DFT results

1. orthorhombic ScPd₅Au₂ (Pbam, no. 55): r²SCAN field gradient Vzz (Sc) 1.05 ×10²¹ V/m², field gradient's asymmetry (Sc) 0.35, quadrupole coupling size (Sc) 5.57 MHz, highest NQR line (Sc) 1.18 MHz
2. rhombohedral K₃Bi₃ZrS₈ (R-3m, no. 166): r²SCAN+rVV10 field gradient Vzz (K) -1.75 ×10²¹ V/m², field gradient's asymmetry (K) 0.07, quadrupole coupling size (K) 2.55 MHz, highest NQR line (K) 1.28 MHz, field gradient Vzz (Bi) -4.29 ×10²¹ V/m², field gradient's asymmetry (Bi) 0.54
3. orthorhombic Y₂CoNiGa₄ (Amm2, no. 38): r²SCAN field gradient Vzz (Co) 2.62 ×10²¹ V/m², field gradient's asymmetry (Co) 0.07, quadrupole coupling size (Co) 26.6 MHz, highest NQR line (Co) 5.69 MHz, field gradient Vzz (Ni) 3.07 ×10²¹ V/m², field gradient's asymmetry (Ni) 0.34
4. Y4Pt2O (P21/m): r²SCAN field gradient Vzz (O) 0.44 ×10²¹ V/m², field gradient's asymmetry (O) 0.49, quadrupole coupling size (O) 0.273 MHz, highest NQR line (O) 0.079 MHz